Simulation summary

When the gas-phase dissociative electron attachment e⁻ + SeH(SiMe3) → Se(SiMe3) + H⁻ is calculated with CCSD(T)//ωB97X-D3(BJ) (remark: not checked against measurements), the thermochemical threshold E_th(0 K) is 2.57 eV.

When the dissociation of GeHF2Cl into GeHF2 and Cl in the gas phase is calculated with B2GP-PLYP-D3(BJ)//ωB97X-D3(BJ) (remark: not checked against measurements), the bond cleavage energy at 0 K is 4.09 eV.

We ran r2SCAN on the 13 O atoms (those within 4 Å of the defect) at an O vacancy (charge +2; the missing O was bonded to 1 Ga and 3 Zn; nearest metals Ga at 2.3 Å, Zn at 2.6 Å, Zn at 3.1 Å, Zn at 3.5 Å and Ga at 3.6 Å) in low-density amorphous InGaZnO4 (5.53 g/cm³) (remark: not checked against measurements; a learned potential made the glass; without the cell's charged background, about 0.2 eV higher per unit of positive charge) and found that its initial-state ⟨E_B(defect) − E_B(no defect)⟩ for the O 1s level of the same atoms is 0.03 eV.

We ran r2SCAN+rVV10 on W_3 cluster on Si(100)-(2×1) with F on both dimer atoms, one apiece (lowest-energy structure found, surface reactions included) (remark: an atom lies within the surface; it reacts with the surface, and a lower structure may well be missing) and found that its smallest W-W separation within the cluster is 2.53 angstrom, its d_min(F_surf) is 1.87 angstrom, its Bader net charge on the supported cluster (positive = electron-deficient) is 1.23 e, its μ_spin(cluster), Hirshfeld is 0.0 μ_B and its cluster–support adhesion energy, E_adh (gas-phase cluster fixed in the adsorbed geometry as reference, positive for binding) is 11.92 eV.

We ran r2SCAN+rVV10 on SiHCl3 adsorbed on dehydrated amorphous SiO2 with 1.4 free OH groups per nm² and strained, exposed Si atoms (1.45 nm² of surface per supercell) (remark: one patch of a glass that a learned potential made; the slab has a lower form) and found that its d_min(Cl_molecule–H_surface) is 2.76 angstrom and its adsorbate net charge from Bader analysis is 0.02 e.

We ran RPBE on r2SCAN geometries on Rh_Ru substitutional defect in amorphous Ru80P20 (site-averaged) (remark: the same calculation in r2SCAN missed its lab check; a learned potential made the glass; sites were chosen for an easy hop of the host's atom) and found that its ΔQ relative to Ru self-diffusion (ΔE_m − E_b, vacancy mechanism, E_b > 0 for attraction) is -0.18 eV.

When polar orthorhombic (Pca21) ZrO2 with La on 6.25% of the cation sites, Ti on 3.12% of the cation sites and compensating vacancies on 1.56% of the O sites (stress-free, one quasi-random Zr29La2TiO63 cell, uniform polarization reversal through the tetragonal structure) is calculated with LDA (remark: not checked against measurements), the transition-state energy for polarization switching, relative to the initial polar state is 20.2 meV per formula unit, the E_reversed − E_initial (dopants fixed in place) is 3.7 meV per formula unit and the spontaneous polarisation along c, taken as half the switched charge is 48.9 μC/cm².

When an O atom (bonded to 1 Ga and 3 Zn; 3.86 Å from the defect) at interstitial H (charge +1; as a hydroxyl; nearest metals Zn at 2.5 Å, In at 2.5 Å, Ga at 2.6 Å, Zn at 2.7 Å and Zn at 3.0 Å) in amorphous multicomponent oxide with In, Ga and Zn cations in a mole ratio of 5:1:6 is calculated with LAK on r2SCAN geometries (remark: such values missed their lab check; a learned potential made the glass; includes a lasting rearrangement of the glass), the NQCC C_Q for ¹⁷O is -2.60 MHz.

We ran HSE06 on V_O–Cl complex near the a-SiO2/a-InGaZnO4 interface, model 2 (at a depth of 3.2 Å in amorphous InGaZnO4 from interface 1) (remark: one site in one model; a nearby site is lower; a lower state of another sort isn't counted; a lower structure may be missing; not checked against measurements) and found that its passivation reaction energy referenced to Cl2 molecules, with the Fermi level at mid-gap of amorphous InGaZnO4 (negative = exothermic) is -1.35 eV and its reaction energy of passivation by HCl with release of 1/2 H2, Fermi level at midgap of amorphous InGaZnO4 (negative = exothermic) is -0.37 eV.

When inward diffusion of O at the Cu(100) surface (1.7 O atoms/nm², from its most stable site on the surface to that up to 2.15 Å deep) is calculated with BEEF-vdW on rescaled rev-vdW-DF2 geometries, the overall ΔE‡ (no ZPE correction) is 2.18 eV.

When the gas-phase dissociative ionization e⁻ + CH2C≡CH → C2H⁺ + CH2 + 2 e⁻ (parent molecule: propargyl radical) is calculated with ωB97M-V//ωB97X-D3(BJ) (remark: not checked against measurements), the thermochemical threshold E_th(0 K) is 17.87 eV.

When Si-Si scission by H2O(l) (Si model cluster: Si(SiH3)(OH)F-SiH3) (associative reaction in pure water with 3 more waters included explicitly) is calculated with r2SCAN-D4/SMD//B3LYP-D4 (remark: this method missed its lab check), the activation free energy at 25 °C (largest rise from the reactants or any earlier minimum) is 72.8 kJ mol⁻¹ and the log10 k (Eyring, per bond, k in s⁻¹, 25 °C, pure water) is 0.0.

When SiCl2N(CH3)2 adsorbed on the Si-terminated TiSi(210) surface (b < c < a) is calculated with r2SCAN+rVV10//rev-vdW-DF2 (remark: the same calculation in rev-vdW-DF2 missed its lab check), the ΔE_f (references: CH4(g), NH3(g), SiH4(g), HCl(g), H2(g)) is -1.77 eV.

When the etch step (*N)2(*NH)Si(OH) + HF(g) → (*N)2SiF(OH)···*NH2 (HF adding across the Si-N back bond (to *NH)) on β-Si3N4(0001) with 6.0 NH2 and 6.0 NH per nm² (1.50 nm² cell) is calculated with HSE06-D3(BJ)//r2SCAN+rVV10 (remark: r2SCAN+rVV10 missed its lab check on barriers; a higher saddle may lie on the way), the activation energy from the adsorbed state is 1.42 eV, the E_TS (relative to separated reactants) is 0.74 eV and the energy barrier for the reverse reaction is 0.22 eV.

We ran LAK on r2SCAN geometries on ZnO (P63mc) with Ga on 2.08% of the Zn sites (8.8×10²⁰ cm⁻³) (periodic array of neutral dopants, at the undoped r2SCAN lattice, no spin-orbit coupling) (remark: not checked against measurements) and found that its zone-folding-corrected Fermi velocity ratio v_F(doped)/v_F(undoped band) is 1, its fraction of spectral weight remaining in the unfolded band at the Fermi surface (FS) is 99 %, its Ga-derived fraction of the band at the Fermi level E_F is 1.7 % and its site-projected band weight at the Fermi surface (replaced atom, before doping) is 0.9 %.

We ran r2SCAN+rVV10 on the reaction [C4H3N]H* + MoCl5 → [C4H3N]MoCl4* + HCl at a full inhibitor layer of pyrrole (bound by pyrrole → C4H4N* + ½ H2; 4.7 per nm²) on clean (110) surface of tungsten (1.48 nm² of surface per supercell) (remark: not checked against measurements; the separated products may be too high) and found that its reaction energy from the separated reactants to the separated products is -0.82 eV.

When the reaction MoO2F2* + H* → MoO2F* + HF* on Mo(110) precovered with 10.7 H per nm² (1.12 nm² cell) is calculated with harmonic transition-state theory on r2SCAN+rVV10//rev-vdW-DF2 (remark: the same calculation in rev-vdW-DF2 missed its lab check on clean surfaces' barriers; the barrier may be too high, as the path starts above the reactants' lowest state; only an estimate, as no saddle converged; may be too fast, as any rise to the separated fragments isn't counted), the common logarithm of the rate constant of the forward reaction in s⁻¹ per site, at 200 °C and unit coverages is -7.1, the common logarithm of the rate constant of the forward reaction in s⁻¹ per site, at 300 °C and unit coverages is -3.5 and the common logarithm of the rate constant of the forward reaction in s⁻¹ per site, at 400 °C and unit coverages is -0.9.

When the gas-phase reaction BiH2(SMe) → BiH + MeSH is calculated with r2SCAN-D4//PBE0-D3(BJ) (remark: not checked against measurements; spin-orbit coupling is treated only roughly), the reaction enthalpy change, ΔH_rxn (298 K) is 53.5 kJ mol⁻¹.

When a Si atom (bonded to 3 O at 1.55 to 1.56 Å; 2.1 Å from the defect's centre; 3.9 Å into the amorphous SiO2 from the interface) at an O vacancy (charge +2; 2.1 Å into the amorphous SiO2 from the interface) in a stack of o-Hf0.5Zr0.5O2(100)/a-SiO2 heterostructure is calculated with r2SCAN ΔSCF on HSE06 geometries (remark: atoms' shifts narrowly missed their lab check; one small model of the interface; the alloy is an ordered stand-in; includes a wider rearrangement of the stack; a final state kept from drawing electrons into an empty level; the frozen core made Si's shifts 12% too large in test molecules), the Si 2p chemical shift relative to the same atom in the absence of the defect is 2.40 eV.

When atomic O adsorbed on fluorinated monoclinic HfO2(001), with 7.6 bridging F per nm² (coverage of 0.95 × 10¹⁴ cm⁻²) is calculated with r2SCAN+rVV10 (remark: one of several forms of this termination; the surface is metastable, as it has a lower form), the deformation energy of the surface is 1.59 eV, the interaction energy between the deformed adsorbate and the deformed surface is -3.59 eV, the nonlocal correlation contribution to the adsorption energy (dispersion) is -0.13 eV, the change in vibrational zero-point energy (ZPE) due to adsorption is 0.09 eV and the highest-frequency harmonic mode of the adsorbate is 910 1/cm.

When gaseous Sn(NMe2)⁻ (triplet, anion of: (dimethylamido)tin) is calculated with r2SCAN-D4//ωB97X-D3(BJ) (remark: the singlet is spin-contaminated, so the true gap is probably about twice this), the E(singlet) − E(triplet) is 0.17 eV.

When a B atom (bonded to 3 F, and to N of the surface) of intact adsorbed BF3 on NH2-terminated AlN(0001) with NH3 replacing NH2 on one in four of the top Al atoms (coverage 1.00 × 10¹⁴ cm⁻²) is calculated with PBEsol ΔSCF on r2SCAN+rVV10 geometries (remark: not checked against measurements; the slab has an unscreened polarization field), the B 1s core-level shift with respect to B bound to 3 F atoms in gaseous BF3 is -5.18 eV.

When I scission step SiI2OC(CH3)(CHC(CH3)(O))* → SiIOC(CH3)(CHC(CH3)(O))* + I* on the Si termination of NiSi2(111) is calculated with rev-vdW-DF2 (remark: not checked against measurements), the ΔE_r (each adsorbed species calculated separately) is -0.28 eV.

We ran r2SCAN on an O atom (bonded to 1 In and 3 Zn; 3.01 Å from the defect) at an O vacancy holding two H (charge +2; as one H on metal and a hydroxyl; the missing O was bonded to 2 In and 2 Zn; nearest metals Zn at 1.8 Å, Zn at 2.3 Å, In at 2.5 Å, In at 2.6 Å and Zn at 2.8 Å) in a-InZnO (In:Zn = 1:3) (remark: such values missed their lab check; a learned potential made the glass; the sign means little, as η is near 1) and found that its NQCC C_Q for ¹⁷O is -2.08 MHz and its EFG asymmetry parameter η is 0.98.

We ran HSE06 on r2SCAN geometries on an O atom (bonded to 2 In and 1 Zn; 3.81 Å from the defect) at an O vacancy holding two H (charge +2; as one H on metal and a hydroxyl; the missing O was bonded to 3 In and 1 Zn; nearest metals Zn at 1.8 Å, In at 2.1 Å, In at 2.4 Å, In at 2.4 Å and Ga at 3.8 Å) in amorphous multicomponent oxide with In, Ga and Zn cations in a mole ratio of 2:1:1 (remark: such values missed their lab check; a learned potential made the glass) and found that its NQCC C_Q for ¹⁷O is 4.60 MHz.

When B2H6/TiN(111) (Ti-terminated, clean) (coverage 1.08 per nm², reacted: split into 2 × BH2 (on Ti) and 2 × H (on Ti), 4 B-H bonds opened) is calculated with rev-vdW-DF2 (remark: the same calculation in r2SCAN+rVV10 missed its lab check; may include a change of the slab's magnetic state), the reactive chemisorption energy, gas-phase reference (negative = exothermic) is -5.59 eV.

We ran HSE06-D3(BJ)//r2SCAN+rVV10 on the reaction In(C2H5)2* + F* + C2H6(g) → In(C2H5)3* + HF(g) at a top In atom (originally bonded to 3 O and 3 F) on fluorinated bixbyite In2O3(111), with 3.4 F per nm² (1.78 nm² cell) (remark: not checked against measurements; a state may be metastable) and found that its reaction energy of the ligand uptake step is 2.34 eV.

We ran r2SCAN on silicon impurity at the CSL Σ5 (310)[001] symmetric tilt boundary in fcc rhodium (solute coverage of one atom per 0.91 nm²) (remark: only its sign was checked against measurements) and found that its free-surface minus interface segregation energy per solute atom (Rice-Wang, negative = embrittling), with the solute at its as-cleaved surface site is 0.28 eV and its change in ideal work of separation per area, solute remaining where cleavage leaves it is 0.05 J m⁻².

When the gas-phase reaction GaH3(OH2) → GaH3 + H2O is calculated with PBE0-D3(BJ), the Ga-O bond length to the leaving ligand in the reactant is 2.212 angstrom, the Σ(Wiberg-Mayer bond orders) to the leaving ligand is 0.29, the relaxed force constant (1/compliance constant) of the scissile bond is 50 N/m, the net Bader charge on the leaving group in the reactant is 0.05 e and the electronic dissociation energy to unrelaxed fragments is 63 kJ mol⁻¹.

When an O atom (bonded to 1 In, 1 Ga and 1 Zn; 2.67 Å from the defect) at interstitial H (charge +1; as a hydroxyl; nearest metals Zn at 2.2 Å, Ga at 2.4 Å, In at 2.5 Å, In at 2.8 Å and In at 2.9 Å) in amorphous multicomponent oxide with In, Ga and Zn cations in a mole ratio of 5:1:3 is calculated with r2SCAN (remark: such values missed their lab check; a learned potential made the glass), the NQCC C_Q for ¹⁷O is 5.02 MHz and the EFG asymmetry parameter η is 0.43.

When the gas-phase dissociative ionization e⁻ + MePO3H2 → CH2P(O)(OH)2⁺ (rearranged) + H + 2 e⁻ (parent molecule: methylphosphonic acid) is calculated with B2GP-PLYP-D3(BJ)//ωB97X-D3(BJ) (remark: not checked against measurements), the thermochemical threshold E_th(0 K) is 12.58 eV.

We ran ωB97M-V//ωB97X-D3(BJ) on the gas-phase dissociative ionization e⁻ + ZnMe(dmae) → Zn(dmae) + CH3⁺ + 2 e⁻ (dmae: 2-dimethylaminoethoxo) (remark: not checked against measurements) and found that its thermochemical threshold E_th(0 K) is 12.97 eV.